Within r2SCAN, cubic SrF2 (Fm-3m) is found to have a 2p-projected electron count per F site in the occupied bands of 5.8 and a fluorine 2p band centre (filled states only, valence band top at zero) of -0.77 eV. Within r²SCAN+rVV10, PaInAg2I8 (P-1) is found to have a 4d-projected electron count per Ag site in the occupied bands of 9.9, a silver 4d band centre (filled states only, valence band top at zero) of -3.38 eV, a 5s-projected electron count per In site in the occupied bands of 1.9, an indium 5s band centre (filled states only, valence band top at zero) of -2.91 eV, a 5p-projected electron count per In site in the occupied bands of 1.1 and a 6d-projected electron count per Pa site in the occupied bands of 2.8. Within r²SCAN+rVV10, HgAg2I3Br (Cm) is found to have a 4p-projected electron count per Br site in the occupied bands of 5.6 and a bromine 4p band centre (filled states only, valence band top at zero) of -2.46 eV. Zn3Zr2Mg (P4/mmm) was studied in r2SCAN, where its 4d-projected electron count per Zr site in the occupied bands equals 3.6, its Zr 4d-band center vs. EF (occupied states) equals -1.60 eV, its 3d-projected electron count per Zn site in the occupied bands equals 9.9 and its Zn 3d-band center vs. EF (occupied states) equals -7.29 eV.